DFT results

Compound; Symmetry; System; Method; Remark; Result
4H-SiC; P63mc; Al on Si's site next to Cl on C's site, 4H polytype, charge -2, on the C site with 4 Si at 1.88 to 1.90 Å and the Si site with 4 C at 1.88 to 1.89 Å, atom: Si with 3 C at 1.85 Å and 3 Si at 2.47 to 2.49 Å, 2.6 Å from the defect; HSE06 ΔSCF on r²SCAN geometries; "such values missed their lab check; the frozen core may make Si's shifts 10 to 20% too large"; "Si 2p BE shift referenced to the same crystallographic site in the pristine host -1.78 eV; Si 2p BE shift referenced to the mean over Si sites in the pristine host -1.76 eV"
SiO2 on (001) silicon; -; "Si atom (bonded to 1 S at 2.18 Å and 3 Si at 2.33 to 2.41 Å; bonded to the added S; 0.8 Å into the Si from the interface) at a Si dangling bond (backed by three Si, a model of the Pb1 centre) with added S (charge +1; at the interface) in a stack"; r²SCAN ΔSCF on HSE06 geometries; "atoms' shifts narrowly missed their lab check; one small model of the interface; the frozen core made Si's shifts 12% too large in test molecules"; silicon 2p core-electron binding energy relative to its average inside the Si with the defect absent 0.83 eV
hexagonal BN; -; substitutional C impurity at the B site neighboring a substitutional Si impurity at the B site, at the measured lattice, charge 0, atom: Si with 3 N at 1.75 to 1.82 Å, part of the defect; PBEsol ΔSCF on r²SCAN geometries; "such values missed their lab check; the frozen core may make Si's shifts 10 to 20% too large; less sure, as charge may have moved towards the hole"; Si 2p core-level binding energy shift relative to substitutional Si on the B site in charge state +1 -3.11 eV
SiO2 on the polar faces of GaN; -; "Si atom (bonded to 3 O at 1.62 to 1.65 Å and 1 Si at 2.36 Å; 1.2 Å from the defect's centre; 5.0 Å into the amorphous SiO2 from the interface at the N face (000-1) of GaN) at an O vacancy (charge 0; 4.1 Å into the amorphous SiO2 from the interface at the N face (000-1) of GaN) in a stack"; r²SCAN ΔSCF on HSE06 geometries; "atoms' shifts narrowly missed their lab check; one small model of the interface; the frozen core made Si's shifts 12% too large in test molecules"; silicon 2p binding energy minus its average over the interior of the amorphous SiO2 lacking the defect -0.94 eV
HfO2/SiO2 on strained Si0.75Ge0.25(001) with the in-plane lattice constant of Si; -; "Si atom (bonded to 1 F at 1.61 Å, 2 Ge at 2.34 to 2.35 Å and 1 Si at 2.42 Å; bonded to the added F; 0.7 Å into the Si0.75Ge0.25 from the Si0.75Ge0.25/SiO2 interface at the channel's lower face) at a Si dangling bond (backed by two Ge and one Si) with added F (charge 0; at the Si0.75Ge0.25/SiO2 interface at the channel's lower face) in a stack"; r²SCAN ΔSCF on HSE06 geometries; "atoms' shifts narrowly missed their lab check; one small model of the interface; the alloy is an ordered stand-in; the frozen core made Si's shifts 12% too large in test molecules"; Si 2p chemical shift relative to the same atom in the absence of the defect 1.06 eV
SiO2 on Si3N4; -; "Si atom (bonded to 2 O at 1.62 to 1.63 Å, 1 N at 1.73 Å and 1 Si at 2.38 Å; 1.4 Å from the defect's centre; 0.5 Å into the amorphous SiO2 from the interface) at an O vacancy (charge 0; 0.4 Å into the amorphous SiO2 from the interface) in a stack"; PBEsol ΔSCF on HSE06 geometries; "atoms' shifts narrowly missed their lab check; one small model of the interface; the frozen core made Si's shifts 12% too large in test molecules"; "Si 2p chemical shift relative to the same atom in the absence of the defect -0.49 eV; Si 2p initial-state shift referenced to the same atom without the defect -0.06 eV; final-state term of ΔE_B(Si 2p) relative to the same atom in the defect-free model -0.43 eV"
Al2O3 on SiO2 (both amorphous); -; "Si atom (bonded to 4 O at 1.59 to 1.67 Å; 4.8 Å from the defect's centre; 1.3 Å into the amorphous SiO2 from the interface) at interstitial H (charge +1; 2.3 Å into the amorphous SiO2 from the interface) in a stack"; PBEsol ΔSCF on HSE06 geometries; "atoms' shifts narrowly missed their lab check; one small model of the interface; includes a wider rearrangement of the stack; the frozen core made Si's shifts 12% too large in test molecules"; "Si 2p chemical shift relative to the same atom in the absence of the defect 0.32 eV; Si 2p initial-state shift referenced to the same atom without the defect 0.31 eV; final-state term of ΔE_B(Si 2p) relative to the same atom in the defect-free model 0.01 eV"
HfO2/SiO2 on Si(001); -; "Si atom (bonded to 3 O at 1.61 to 1.62 Å and 1 Si at 2.31 Å; bonded to the added O; 0.2 Å into the Si from the Si/SiO2 interface at the channel's upper face) at interstitial O (charge 0; 0.8 Å into the Si from the Si/SiO2 interface at the channel's upper face) in a stack"; r²SCAN ΔSCF on HSE06 geometries; "atoms' shifts narrowly missed their lab check; one small model of the interface; the frozen core made Si's shifts 12% too large in test molecules"; Si 2p chemical shift relative to the same atom in the absence of the defect 0.49 eV
model 4 of SiO2 on polar 4H-SiC surfaces; -; "Si atom (bonded to 1 F at 1.64 Å and 4 O at 1.68 to 1.74 Å; bonded to the added F; 2.4 Å into the amorphous SiO2 from the interface at the Si face (0001) of 4H-SiC) at a regular C-C bond with added F (charge -1; 0.2 Å into the 4H-SiC from the interface at the Si face (0001) of 4H-SiC) in a stack"; r²SCAN ΔSCF on HSE06 geometries; "atoms' shifts narrowly missed their lab check; one small model of the interface; the passivant doesn't stay bonded at the defect; the frozen core made Si's shifts 12% too large in test molecules; includes this model's interface dipole"; shift in the silicon 2p core-electron binding energy from its mean inside the pristine 4H-SiC 1.75 eV
monoclinic ZrO2; No. 14; substitutional Si impurity at the Zr site neighboring a substitutional Ta impurity at the Zr site, charge -1, atom: Si with 3 O at 1.74 to 1.79 Å, part of the defect; PBEsol ΔSCF on r²SCAN geometries; "such values missed their lab check; the frozen core may make Si's shifts 10 to 20% too large"; Si 2p core-level binding energy shift relative to substitutional Si on the Zr site in charge state 0 -2.72 eV
Si3N4 on (001) silicon; -; "Si atom (bonded to 1 N at 1.78 Å and 3 Si at 2.36 to 2.55 Å; 2.5 Å from the defect's centre; 1.5 Å into the Si from the interface) at a Si vacancy (charge -1; spin moment 1 μB; 3.8 Å into the Si from the interface) in a stack"; r²SCAN ΔSCF on HSE06 geometries; "atoms' shifts narrowly missed their lab check; one small model of the interface; the mean of any spin-split line; atoms move off their sites; the frozen core made Si's shifts 12% too large in test molecules"; silicon 2p core-electron binding energy relative to its average inside the Si with the defect absent 0.17 eV